r²SCAN+rVV10 predicts that the reaction N-H* + Ru(EtCp)(NC4H4) → N-Ru(EtCp)* + pyrrole (Ru(EtCp)(NC4H4) = (ethylcyclopentadienyl)(pyrrolyl)ruthenium) on (0001) surface of β-Si3N4 with 6.0 OH and 6.0 NH groups per square nanometre (1.50 nm² of surface per supercell) (remark: other bonds change too; the slab has a lower form) has a length of the new Ru-N bond in the product of 2.42 Å.